HSE gives substitutional Mn on the Al site (MnAl) in wurtzite aluminum nitride in P6_3mc (charge +2, spin 1, about C3v symmetry, nucleus: Al with 4 N at 1.86 to 2.00 Å, 3.1 Å from the atom with the most spin, mean of 3 alike) (remark: the isotropic part lacks core polarization) a principal ²⁷Al hyperfine value (smallest in size) of 6.10 MHz, a principal ²⁷Al hyperfine value (middle in size) of 6.34 MHz and a principal ²⁷Al hyperfine value (largest in size) of 9.66 MHz.
HSE predicts that Rh on Al's site in α-Al2O3 in R-3c (charge -2, spin 1, about C3 symmetry, nucleus: Al with 6 O at 1.81 to 2.08 Å, 2.75 Å from the atom with the most spin, mean of 3 alike) (remark: the isotropic part lacks core polarization) has a principal ²⁷Al hyperfine value (smallest in size) of -0.75 MHz, a principal ²⁷Al hyperfine value (middle in size) of -3.04 MHz and a principal ²⁷Al hyperfine value (largest in size) of -3.15 MHz.